Computed values

La6GeP2Te3 (P-1), neutral La vacancy (next to 2 Ge, 1 P and 3 Te), 36-atom cell / LDA (remark: doubtful: the average over energy may be far from the value at the Fermi level itself, and can even change the other way) / DOS within ~0.4 eV of E_F: 0.357 states/eV per atom
Cd₂Zn₃Se₅ (I4̄m2), (100) surface, 6.1 Å thin film / LDA (remark: doubtful: it includes the strain energy of another functional's geometry) / surface energy per unit area: 0.50 J/m2
FeCoAl2 (Pmma), Ge substituting for Al (next to 2 Co and 6 Fe), 1 in 16 / vdW-DF2 (remark: doubtful: it includes the strain energy of another functional's geometry) / substitution energy: 1.23 eV
In₄Ga₃As₄Sb₃ (R3m) / r2SCAN+SOC / formation enthalpy: -0.28 eV per atom
NaMg₂InSe₄ (I4̄2m) / HSE06 / lattice constant a: 6.241 angstrom / unit-cell edge length c: 11.67 angstrom / density: 3.671 g/cc / mean nearest-neighbour (NN) spacing: 2.619 angstrom / minimum atomic pair distance r_min: 2.590 angstrom
Ag₆BiSbS₄Se₄ (P1) / r2SCAN / cell volume per atom: 26.1 A^3/atom
Mn₆IrCo (P6̄m2), zinc substituting for cobalt, 1 of 6 replaced / r2SCAN / DOS within ~0.4 eV of E_F: 1.017 states/eV per atom
In₂CuMnS₄ (I4̄2m), zinc substituting for indium, 1 of 8 replaced / r2SCAN / largest local spin magnetic moment μ_spin: 4.260 μ_B
LiLaPtSn (F-43m), Ni substituting for Pt, 1 in 8 / HSE06 (remark: doubtful: it includes the strain energy of another functional's geometry) / substitution energy: 1.51 eV
V₂SnO₆ (P3̄1m), (112̄0) surface, 4.9 Å thin film / PBEsol / surface energy per unit area: 0.63 J/m2
Au₃InGaSb (P2₁/m), (001) surface, 8.1 Å thin film / r2SCAN+D3(BJ) / WF: 4.29 eV
Mo₂Mn₃Fe (R3̄m) / MS2 (remark: doubtful: the average over energy may be far from the value at the Fermi level itself, and can even change the other way) / DOS within ~0.4 eV of E_F: 1.034 states/eV per atom
Tl₂HgBr₄ (C2/m), (001) surface, 7.7 Å thin film / r2SCAN / computed min. direct gap: 2.771 eV
AgNCO (P21/m), sheet, 3 layers / vdW-DF-C09 / harmonic average of the effective mass of holes over crystal directions: 1.587 m_0
Y₃Rh₂Sn, (101)-oriented film, around 10 Å in thickness, indices relative to the ordered structure's axes / HSEsol / computed band-gap energy: 0.00 eV
In₄AlP₃Sb₂ (I4̄m2), germanium substituting for antimony, 1 of 6 replaced / r2SCAN+D3(BJ) / substitution energy: 0.82 eV
thortveitite-type In2Ge2O7 (C2/m), Mn substituting for Ge, 1 in 6 / PBEsol / computed HOMO-LUMO gap: 0.234 eV
CsLaSTe (R3m), (112̄0) surface, 8.9 Å thin film / HSE06 / electron affinity χ: 1.81 eV
RuCu₃O₆ (R3̄), cobalt substituting for ruthenium (site 2 of 2), 1 of 4 replaced / PBEsol / DOS within ~0.4 eV of E_F: 0.676 states/eV per atom / DOS spin polarization near E_F: 1.85 % / total magnetization of the cell: 0.795 μ_B / largest local spin magnetic moment μ_spin: 0.381 μ_B
Ba₇Tl₁₂Zn₂S₁₄ (P1), pair in the far arrangement / r2SCAN+rVV10 / shortest Zn–Zn distance: 5.920 angstrom
SrVZnF₆ (P312), neutral copper interstitial, 27-atom supercell / r2SCAN / largest host-atom relaxation distance: 1.931 angstrom
K2Y4Cu4Se9 (C2/m), neutral Se vacancy (site 2 of 5), 38-atom cell, from the pure elements / HSE06 (remark: doubtful: it includes the strain energy of another functional's geometry) / E_form: 3.65 eV
BaAuZnIn (R3m), (11-20) surface, 11.4 Å film / optPBE-vdW / WF: 3.29 eV
Fe9O10 (P-1) / HSE06 (remark: not the ground state) / DOS within ~0.4 eV of E_F: 0.026 states/eV per atom / DOS spin polarization near E_F: -100 % / largest local spin magnetic moment μ_spin: 4.001 μ_B